Sb-substituted β-Ga2O3 (C2/m, Sb on Ga sites, Sb/(Sb+Ga) = 8.33 at.%, 3.2×10²¹ cm⁻³), neutral dopant in a periodic supercell, site coordinated by 6 O, undoped r2SCAN lattice parameters, C_s site symmetry, without SOC by HSE06 on r2SCAN geometries (remark: not checked against measurements) → calculated mean energy of the Sb s level in the gap (above the valence band edge) 2.64 eV, calculated bottom of the Sb s level in the gap (above the valence band edge) 2.43 eV, calculated top of the Sb s level in the gap (above the valence band edge) 2.75 eV, filling of the Sb s level in the gap 100 %, share on Sb of the Sb s level in the gap 36 %
β-Ga2O3 (C2/m) with Sb on 2.5% of the Ga sites (9.5×10²⁰ cm⁻³), periodic array of neutral dopants, site beside 6 O, at the undoped r2SCAN lattice, site symmetry m, no spin-orbit coupling by TASK on r2SCAN geometries (remark: not checked against measurements) → calculated mean energy of the Sb s level in the gap (above the valence band edge) 2.62 eV, calculated bottom of the Sb s level in the gap (above the valence band edge) 2.50 eV, calculated top of the Sb s level in the gap (above the valence band edge) 2.65 eV, filling of the Sb s level in the gap 100 %, share on Sb of the Sb s level in the gap 36 %
R3m InGaZnO4 with 25% of the Zn atoms replaced by Sb (3.1×10²¹ cm⁻³), crystal with separate Ga and Zn layers, neutral dopants in a periodic supercell, undoped r2SCAN lattice parameters, C_s site symmetry, without SOC by HSE06 on r2SCAN geometries (remark: not checked against measurements; the valence band edge is ill-defined) → calculated mean energy of the Sb s level in the gap (above the valence band edge) 1.72 eV, calculated bottom of the Sb s level in the gap (above the valence band edge) 1.27 eV, calculated top of the Sb s level in the gap (above the valence band edge) 1.92 eV, filling of the Sb s level in the gap 100 %, share on Sb of the Sb s level in the gap 32 %
InGaZnO4 (R3m) with Sb on 4% of the Ga sites (4.9×10²⁰ cm⁻³), crystal with Ga and Zn in separate layers, periodic array of neutral dopants, at the undoped r2SCAN lattice, no spin-orbit coupling by r²SCAN (remark: not checked against measurements) → calculated mean energy of the Sb s level in the gap (above the valence band edge) 1.59 eV, calculated bottom of the Sb s level in the gap (above the valence band edge) 1.50 eV, calculated top of the Sb s level in the gap (above the valence band edge) 1.65 eV, filling of the Sb s level in the gap 100 %, share on Sb of the Sb s level in the gap 28 %